Simulation summary

Compound	System	Functional	Remark	Result
gaseous diethylselenium (SeEt2)	C atom (bonded to 3 H and C; one of 2 alike), isolated molecule	HSE06 ΔSCF on r2SCAN+rVV10 geometries	its lab check passed, but lacked some of these elements	C 1s photoelectron peak position on a vacuum-referenced binding-energy scale calibrated with one experimental line 290.67 eV; C 1s binding energy shift relative to C bonded to 4 H in gas-phase CH4 -0.17 eV
amorphous SiO2 with 4.1 OH groups/nm²	C atom (in a molecule with no bond to the surface; bonded to H, 2 C and Ru; C-C 1.42 Å, C-Ru 2.22 Å; one of 6 alike) of intact adsorbed (benzene)(1,3-cyclohexadiene)ruthenium, coverage 0.69 per nm²	HSE06 ΔSCF on r2SCAN+rVV10 geometries	its lab check passed, but had no case like this; one small patch, and a learned potential made the glass; the surface is metastable, as it has a lower form	binding energy Eb of the carbon 1s level with respect to the vacuum level of the surface without adsorbates (calibrated to one measured line) 290.24 eV
amorphous Al2O3 with 7.2 OH groups/nm²	C atom (bonded to 2 H and 2 C; one of 2 alike) of intact adsorbed BuNH2, coverage 0.90 per nm²	HSE06 ΔSCF on r2SCAN+rVV10 geometries	one small patch, and a learned potential made the glass; the surface is metastable, as it has a lower form	binding energy Eb of the carbon 1s level with respect to the vacuum level of the surface without adsorbates (calibrated to one measured line) 290.41 eV
Si(100)-2×1 surface saturated with H–Si–Si–OH dimers, all oriented the same way within a row	C atom (bonded to 3 H and Al; one of 3 alike) of intact adsorbed AlMe3, coverage 0.85 per nm²	HSE06 ΔSCF on r2SCAN+rVV10 geometries	its lab check passed, but had no case like this; at best metastable, as a reacted form is lower	binding energy Eb of the carbon 1s level with respect to the vacuum level of the surface without adsorbates (calibrated to one measured line) 287.20 eV
bare Mo(110)	C atom (in C2H5; bonded to 3 H and C, and to Mo of the surface) of reacted EtI (split into C2H5 (on Mo) and I (on Mo)), coverage 0.89 per nm²	r2SCAN ΔSCF on r2SCAN+rVV10 geometries	its lab check passed, but had no case like this; other products may be lower	BE(C 1s) relative to the Fermi edge with single-line experimental calibration 285.22 eV
Ir(111) with a quarter monolayer of O adsorbed at fcc hollows in a (2×2) pattern	C atom (in C4H10AlO; bonded to 3 H and C; C-C 1.52 Å) of reacted AlMe2(OiPr) (split into C4H10AlO (on Ir and O) and CH3 (on O)), coverage 0.98 per nm²	PBEsol ΔSCF on r2SCAN+rVV10 geometries	its lab check passed, but had no case like this; other products may be lower	BE(C 1s) relative to the Fermi edge with single-line experimental calibration 284.18 eV
HfO2(-111) (monoclinic, hydroxylated, 2.3 terminal OH nm⁻² + 2.3 bridging OH nm⁻²)	C atom (in C3H5O2; bonded to 3 H and C) of reacted EtCOOH (split into C3H5O2 (on Hf) and H (on O)), coverage 0.76 per nm²	r2SCAN ΔSCF on r2SCAN+rVV10 geometries	its lab check passed, but had no case like this; other products may be lower	binding energy Eb of the carbon 1s level with respect to the vacuum level of the surface without adsorbates (calibrated to one measured line) 290.31 eV
gaseous tris(ethylcyclopentadienyl)yttrium (Y(EtCp)3)	C atom (bonded to 3 C and Y; one of 3 alike), isolated molecule	r2SCAN ΔSCF on r2SCAN+rVV10 geometries	its lab check passed, but lacked some of these elements	C 1s photoelectron peak position on a vacuum-referenced binding-energy scale calibrated with one experimental line 289.53 eV; C 1s binding energy shift relative to C bonded to 4 H in gas-phase CH4 -1.31 eV; C 1s initial-state shift vs. C bound to 4 H in CH4(g) 0.59 eV; core-hole screening part of the C 1s CLS relative to C coordinated to 4 H in an isolated CH4 molecule -1.90 eV
clean Ru(0001) surface	C atom (in CH2; bonded to 2 H, and to 3 Ru of the surface) of the adsorbed product of the step Me* → CH2* + H* (earlier: Me is adsorbed alone), coverage 0.99 per nm²	r2SCAN ΔSCF on r2SCAN+rVV10 geometries	the product may have lower forms	BE(C 1s) relative to the Fermi edge with single-line experimental calibration 283.51 eV
bare (110) face of RuAl	C atom (bonded to 3 C and Ru; one of 2 alike) of intact adsorbed tricarbonyl(2,3-dimethylbutadiene)ruthenium, coverage 1.00 per nm²	RPBE ΔSCF on r2SCAN+rVV10 geometries	its lab check passed, but had no case like this; at best metastable, as a reacted form is lower; a charge-transfer final state, so the main line may lie higher	BE(C 1s) relative to the Fermi edge with single-line experimental calibration 284.63 eV
gaseous bis(cyclopentadienyl)dimethylzirconium (ZrCp2Me2)	C atom (bonded to H, 2 C and Zr; one of 10 alike), isolated molecule	RPBE ΔSCF on r2SCAN+rVV10 geometries	its lab check passed, but lacked some of these elements	C 1s photoelectron peak position on a vacuum-referenced binding-energy scale calibrated with one experimental line 290.01 eV; C 1s binding energy shift relative to C bonded to 4 H in gas-phase CH4 -0.83 eV